Simulation summary

At the r2SCAN level, Nd₃IrO₇ [P2₁/c] shows a hole mass (along b) of 3.5 m_e, a hole mass (at 6° from c) of 4.8 m_e and a hole mass (at 6° from the normal to the bc plane) of 14 m_e.
According to r2SCAN+rVV10, TiVSe₄ [C2/m] has a formation energy of -1.07 eV/atom.
At the r2SCAN+U+rVV10 shifted to the HSE06 gap level, Cu2MnBr4 [I-42m] shows an onset of direct absorption at 1 per μm of 3.00 eV, a theoretical onset above band gap of 0.12 eV, an onset of direct absorption at 10 per μm of 4.14 eV, a direct absorption at 589 nm of 0.00 per μm and an efficiency of an ideal solar cell 0.5 μm thick by direct absorption of 4.4 %.
At the r2SCAN level, Ba2Pd4Sb3P [P-4m2] shows an electrons per atom (filled shells, Ba 5p) of 6.0, a band centre from the Fermi level (filled shells, Ba 5p) of -13.34 eV, an electrons per atom (filled shells, Pd 4d) of 9.4, a band centre from the Fermi level (filled shells, Pd 4d) of -3.16 eV, an electrons per atom (filled shells, Sb 5s) of 1.7 and a band centre from the Fermi level (filled shells, Sb 5s) of -9.51 eV.
At the r2SCAN+rVV10 level, C₉H₃BCl₄F₂N₂ [P1̄] shows a mean electron effective mass of 6.10 m_e.
According to HSE06, Ba₂NiTe₂F₂ [P4̄m2] has a theoretical band gap of 0.00 eV.
At the r2SCAN+rVV10 shifted to the HSE06 gap level, AgRhBr₄ [C2/m] shows a refractive index at 589 nm (at 35° from c) of 2.80, a refractive index at 589 nm (along b) of 2.96 and a refractive index at 589 nm (at 23° from a) of 3.66.
According to r2SCAN, PbNbF₇ [P2₁/m] has a volume of 13.5 Å³/atom.
At the r2SCAN level, RuTeSe [P2₁/c] shows an electron mass (along b) of 0.61 m_e, an electron mass (at 8° from [10−1]) of 0.99 m_e and an electron mass (at 8° from [101]) of 1.3 m_e.
At the r2SCAN level, LaMgPt₂Zn₂ [P3̄m1] shows a wavelength (dip in reflectance) of 460 nm and a reflectance (dip in reflectance) of 43 %.
According to r2SCAN, Tl₃U₂VS₆ [C2/m] has an electron mass (at 7° from [101]) of 1.9 m_e, an electron mass (along b) of 2.1 m_e and an electron mass (at 14° from [10−1]) of 3.7 m_e.
At the r2SCAN level, Ba₂Au₄ZnSn₃ [P4̄m2] shows a states at Fermi level with spin-orbit coupling of 0.41 per eV per atom.